DFT results

Within PW91, a (0001)-oriented D019 Co3W surface [P63/mmc, #194] (8.2 Å thick film) is found to have a theoretical band gap of 0.0 eV. The (110) surface of TiCoCuAl [P4mm] (4.0 Å film) was studied in PBEsol, where its surface energy equals 1.8 J/m2. Within HSE06@PBE, the (11-20) surface of BaPbS2 [R-3m] (8.7 Å film) is found to have a theoretical smallest direct gap of 2.840 eV. Within WC, a (0001)-oriented surface of AuCu3O2 (gold copper oxide) [R-3m, #166] (5.8 Å thick film) is found to have an electron affinity of 5.3 eV. Within PBEsol, Sn2GeSiO8 [P-1] is found to have a density of 6.266 g/cm³, a mean distance to the nearest neighbour of 1.858 Å, a lattice constant a of 4.597 Å, a lattice constant b of 5.374 Å, a lattice constant c of 5.386 Å and a mean distance from Ge to its 6 nearest neighbours of 1.916 Å. The Ag_Ru defect in Ti-Nb-Ru compound TiNbRu2 [Fm-3m, #225] (sublattice concentration 1/16) was studied in LDA (remark: doubtful), where its density of states within about 0.4 eV of the Fermi level equals 0.857 states/eV per atom. 4H-silicon carbide was studied in HSE06, where its theoretical widest gap near the Fermi level equals 3.238 eV and its theoretical gap between filled and empty levels equals 3.238 eV. In the lab, SiC (P63mc) shows a band gap of 3.26 eV (4H, indirect). Within PBEsol, the V_B^{0} defect (site 1 of 2) in ReRuB4 (rhenium ruthenium boride) [P-6m2, #187] (periodic cell with 24 atoms) is found to have a density of states within about 0.4 eV of the Fermi level of 0.278 states/eV per atom. Within PBEsol, LiSbTe2 [P-3m1, #164] (remark: without LO-TO splitting) is found to have a top optical phonon of 252 cm-1. Within PBE, a (11-20)-oriented surface of VTaC2 (vanadium tantalum carbide) [R-3m, #166] (4.6 Å thick film) is found to have a density of states within about 0.2 eV of the Fermi level of 0.634 states/eV per atom. Al3Nb3N8 [P-6] was studied in SevenNet-l3i5 (machine-learned potential), where its energy of formation equals -0.9 eV/atom. The H_i^{0} defect in ZnCdAl4O8 (zinc cadmium aluminum oxide) [F-43m, #216] (relative to the pure elements, supercell of 28 atoms) was studied in LDA (remark: doubtful: it includes the strain energy of another functional's geometry), where its defect formation energy equals 2.2 eV. A (11-20)-oriented surface of NaSnN (sodium tin nitride) [P63mc, #186] (5.0 Å thick film) was studied in vdW-DF-C09 (remark: doubtful: it includes the strain energy of another functional's geometry), where its surface energy equals 1.0 J/m2. a (100)-oriented ordered Sn0.5Si0.5O2 surface [I-4, #82] (10.5 Å thick film) was studied in PBEsol, where its ionization energy equals 8.0 eV. 1T-hafnium diselenide was studied in MACE-MPA-0+D3(BJ) (machine-learned potential), where its energy of formation equals -1.4 eV/atom. Within PBE, the (010) surface of Sn5Sb [Cm] (12.1 Å film) (remark: doubtful) is found to have a density of states within about 0.2 eV of the Fermi level of 0.424 states/eV per atom. Within SevenNet-0 (machine-learned potential), Al3C2InO2 [P3m1, #156] is found to have a volume of 13 Å³/atom. Within PBE, a (100)-oriented surface of ScNbSi2 (scandium niobium silicide) [Pmn21, #31] (3.7 Å thick film) is found to have an electron affinity of 4.1 eV. The V_Zr^{0} defect in ZrTi2N3 (zirconium titanium nitride) [I4/mmm, #139] (relative to the pure elements, supercell of 30 atoms) was studied in r2SCAN, where its defect formation energy equals 3.1 eV. Within PBEsol, the V_Ga^{0} defect (site 2 of 2) in Ga2NbO8Sb [Cm, #8] (relative to the pure elements, supercell of 36 atoms) is found to have a defect formation energy of 9.3 eV. SbBN2 [P3m1] was studied in LDA (remark: doubtful: the average over energy may be far from the value at the Fermi level itself, and can even change the other way), where its density of states within about 0.4 eV of the Fermi level equals 0.027 states/eV per atom. Within LDA, a sheet of BiSbTe3 [P2/m] (2 layers) is found to have an electron affinity of 4.6 eV. A two-dimensional (2D) nanosheet of ordered WS0.5Se1.5 [C2/m, #12] (2-layer) was studied in HSE06@PBE, where its theoretical band gap equals 1.8 eV. The V_Se^{0} defect (site 1 of 4) in NbMoSe4 (niobium molybdenum selenide) [P-3m1, #164] (periodic cell with 36 atoms) was studied in PBE+D3(BJ) (remark: doubtful), where its density of states within about 0.4 eV of the Fermi level equals 0.379 states/eV per atom.